Calculated properties

According to harmonic transition-state theory on r2SCAN+rVV10//rev-vdW-DF2, the reaction (CH3)3CNH2* → (CH3)3CNH* + H* on Mo(110) precovered with 2.7 CH2CHCH2 per nm² (1.12 nm² cell) (remark: the same calculation in rev-vdW-DF2 missed its lab check on clean surfaces' barriers; the barrier may be too high, as the path starts above the reactants' lowest state; may be too fast, as any rise to the separated fragments isn't counted) has a log10(k$_1$/s⁻¹), forward step, T = 200 °C of 4.9, a log10(k$_1$/s⁻¹), forward step, T = 300 °C of 6.3 and a log10(k$_1$/s⁻¹), forward step, T = 400 °C of 7.3.